First-principles data

Crystal	Space group	Case	Method	Density of states within about 0.4 eV of the Fermi level [states/eV per atom]
hexagonal MgSc₄C₂S	P6̄m2	neutral Sc vacancy defect (6-fold site), 32-atom cell	HSE12	0.206